Computed values

At the LAK on r2SCAN geometries level, GaN (space group P63mc) with 1.39% Sn occupancy of the N sites (6.1×10²⁰ Sn atoms per cm³) (periodic array of neutral dopants, at the undoped r2SCAN lattice, no spin-orbit coupling) (remark: not checked against measurements) shows a calculated mean energy of the majority-spin Sn p level in the gap (above the valence band edge) of 1.23 eV, a calculated bottom of the majority-spin Sn p level in the gap (above the valence band edge) of 1.14 eV, a calculated top of the majority-spin Sn p level in the gap (above the valence band edge) of 1.29 eV, a filling of the majority-spin Sn p level in the gap of 100 % and a share on Sn of the majority-spin Sn p level in the gap of 34 %.